DFT results

Q: What does LAK give for Al1 Au2 In1 Pd8 (P-1) (remark: doubtful: it includes the strain energy of another functional's geometry)?
A: The ΔE_mix vs. C2/m Pd4AuIn and C2/m Pd4AuAl is 5.459 meV per atom.